rev-vdW-DF2 predicts that MoOCl4(ads) on NH-precovered Mo(110) with a NH areal density of 10.7 × 10^14 cm⁻² (A = 1.12 nm²) (remark: this method missed its lab check on clean surfaces; the layer rearranges into a higher form than its reference, and a lower one may exist; an adsorbed state may be short-lived; it may split as it lands) has a change in adsorption energy from the clean surface (positive if weaker) of 2.68 eV.